{"formula": "diamond cubic elemental silicon", "case": "Zr interstitial defect, charge 0, spin 1, about C3v symmetry, nucleus: Si with 4 Si at 2.34 to 2.47 Å and 1 Zr at 2.78 Å, 2.78 Å from the atom with the most spin, mean of 3 alike", "xc": "r2SCAN on HSE06 geometries", "remark": "the ground state is unsure; not fully relaxed", "∫(ρ↑ − ρ↓) dV over the atom's Voronoi cell [electrons]": 0.124}